Calculated properties

* monoclinic Ca2SiO4 in P21/c, -4.5% uniaxial strain along [100]: DFT (PBEsol) (remark: doubtful) directionally averaged hole effective mass (harmonic mean) 4.499 m_e
* monoclinic Pb8S3Se5 in C2/m: DFT (PBE) (remark: doubtful) directionally averaged hole effective mass (harmonic mean) 0.127 m_e
* monoclinic HfZr2SiO8 in P2/m, on the lattice of HfZr2TiO8: rSCAN (remark: doubtful) directionally averaged hole effective mass (harmonic mean) 0.857 m_e
* monoclinic TaNbO5 in P2/m, -1.5% biaxial strain in the (010) plane, other dimensions held: DFT (PBEsol) directionally averaged hole effective mass (harmonic mean) 1.744 m_e, elastic strain energy 9.868 meV per atom, average in-plane stress (σ_xx + σ_yy)/2 (tensile > 0) -8.543 GPa
* SnGeO4 in Pmn21, +1% biaxial strain in the (010) plane: vdW-DF-cx (remark: doubtful: the gap is so narrow that the bands may be inverted) directionally averaged hole effective mass (harmonic mean) 1.697 m_e
* rhombohedral KNbS3 in R3m: DFT (PBE) directionally averaged hole effective mass (harmonic mean) 0.680 m_e, elastic stiffness constant C11 77.85 GPa, elastic stiffness constant C12 33.81 GPa, elastic stiffness constant C13 24.09 GPa, elastic stiffness constant C33 61.84 GPa
* monoclinic KNaH4N2 in Pm, at 3 GPa: PW91 (remark: doubtful) directionally averaged hole effective mass (harmonic mean) 1.097 m_e
* trigonal HfSiC2 in P3m1: revPBE directionally averaged hole effective mass (harmonic mean) 1.077 m_e
* α-quartz GeO2: DFT (PBEsol) (remark: doubtful) directionally averaged hole effective mass (harmonic mean) 5.210 m_e
* monoclinic Mg3Zn5SSe7 in Pm, +3% biaxial strain in the (010) plane: DFT (PBE) directionally averaged hole effective mass (harmonic mean) 0.304 m_e, elastic strain energy 12.87 meV per atom, average in-plane stress (σ_xx + σ_yy)/2 (tensile > 0) 2.845 GPa
* MgZnO2 in P3m1, +1% biaxial strain in the (0001) plane: GLLB-SC (remark: doubtful) directionally averaged hole effective mass (harmonic mean) 1.013 m_e
* monoclinic TiSiC2 in Cm, -1.2% biaxial strain in the (001) plane: r2SCAN meta-GGA directionally averaged hole effective mass (harmonic mean) 0.861 m_e
* orthorhombic Cs2ZnBr4 in Pnma, +0.5% uniaxial strain along [010]: DFT (PBE) directionally averaged hole effective mass (harmonic mean) 1.217 m_e, elastic strain energy 0.015 meV per atom, tension-positive uniaxial stress 0.060 GPa
* MgZnW2O8 in P2, +1% uniaxial strain along [001]: DFT (PBEsol) (remark: doubtful) directionally averaged hole effective mass (harmonic mean) 2.304 m_e
* rhombohedral InScZnO4 in R3m, +1% uniaxial strain along [11-20]: DFT-LDA directionally averaged hole effective mass (harmonic mean) 1.912 m_e, elastic strain energy 0.521 meV per atom, tension-positive uniaxial stress 1.463 GPa
* rhombohedral In3AlO6 in R-3, R3 order with 12% unlike pairs: DFT (PBE) (remark: doubtful) directionally averaged hole effective mass (harmonic mean) 4.034 m_e
* orthorhombic TiSO5 in Pnma, +1.6% biaxial strain in the (001) plane, other dimensions held: r2SCAN meta-GGA (remark: doubtful) directionally averaged hole effective mass (harmonic mean) 1.696 m_e
* Zn2SeTe in Pm, -2.25% biaxial strain in the (001) plane: DFT (PBEsol) directionally averaged hole effective mass (harmonic mean) 0.203 m_e, elastic strain energy 10.30 meV per atom, average in-plane stress (σ_xx + σ_yy)/2 (tensile > 0) -2.823 GPa
* vacancy-ordered double perovskite Cs2TeCl6, -1% biaxial strain in the (001) plane: DFT-LDA (remark: doubtful) directionally averaged hole effective mass (harmonic mean) 2.064 m_e
* orthorhombic ZrTiO4 in Pmma, -1.5% uniaxial strain along [010]: DFT (PBEsol) directionally averaged hole effective mass (harmonic mean) 1.803 m_e, elastic strain energy 2.174 meV per atom, tension-positive uniaxial stress -3.498 GPa
* BaAg2ZrTe4 in Cmm2, +1% uniaxial strain along [010]: AM05 directionally averaged hole effective mass (harmonic mean) 0.578 m_e
* Rb12IClBr10 in C2/m, at 3 GPa: DFT (PBEsol) (remark: doubtful) directionally averaged hole effective mass (harmonic mean) 1.030 m_e
* Sn2Ge2P2IBr, sheet, -0.75% biaxial strain in its plane: DFT (PBEsol) (remark: doubtful) directionally averaged hole effective mass (harmonic mean) 0.429 m_e
* orthorhombic HfGe2SiO8 in Pmmm: mBJ directionally averaged hole effective mass (harmonic mean) 2.165 m_e